{"compound": "CsK2Sb", "space_group": "Fm-3m", "method": "r2SCAN meta-GGA", "bulk modulus B [GPa]": 15}
{"compound": "B3P2N", "space_group": "Cmcm", "method": "vdW-DF3-opt1", "bulk modulus B [GPa]": 89}
{"compound": "La₂AuGe", "space_group": "Fm3̄m, cubic", "method": "HSE06 hybrid DFT", "bulk modulus B [GPa]": 65}
{"compound": "Ba₂AsI", "space_group": "R3̄m, rhombohedral", "method": "SG4", "bulk modulus B [GPa]": 26}
{"compound": "LiBSnO₄", "space_group": "I4̄, tetragonal", "method": "MACE-MPA-0+D3(BJ) (machine-learned potential)", "bulk modulus B [GPa]": 80}
{"compound": "Ge₂Sn₄Se₅Te", "space_group": "P3m1, trigonal", "method": "MACE-MPA-0 (machine-learned potential)", "bulk modulus B [GPa]": 22}
{"compound": "tetragonal PdO", "space_group": "P42/mmc", "method": "DFT (PBEsol)", "bulk modulus B [GPa]": 184}
{"compound": "HfPtS₂Se₂", "space_group": "C2/m, monoclinic", "method": "rVV10", "bulk modulus B [GPa]": 36}
{"compound": "RbLi₂Bi", "space_group": "R3m, rhombohedral", "method": "DFT (PBEsol)", "bulk modulus B [GPa]": 15}
{"compound": "B₄PAsSb₂", "space_group": "Pmm2, orthorhombic", "method": "PET-OMat-S (machine-learned potential)", "bulk modulus B [GPa]": 116}
{"compound": "SiGe5", "space_group": "P63mc", "method": "PET-OMAD-S (machine-learned potential)", "bulk modulus B [GPa]": 70}
{"compound": "Sc3Ga", "space_group": "Pm-3m", "method": "DFT (PBEsol)", "bulk modulus B [GPa]": 69}
{"compound": "Sc₃InB₄", "space_group": "Pmmm, orthorhombic", "method": "MACE-MPA-0 (machine-learned potential)", "remark": "doubtful: it relaxed to a cell whose proportions differ from the given one's by over 8%", "bulk modulus B [GPa]": 110}
{"compound": "NaTlS", "space_group": "P3m1, trigonal", "method": "PET-OMat-S (machine-learned potential)", "bulk modulus B [GPa]": 8}
{"compound": "YZrIn₄", "space_group": "F4̄3m, cubic", "method": "PET-MAD-S 1.6 (machine-learned potential)", "bulk modulus B [GPa]": 71}
{"compound": "Ti₂Ag₅Au", "space_group": "Cmmm, orthorhombic", "method": "SevenNet-l3i5 (machine-learned potential)", "bulk modulus B [GPa]": 115}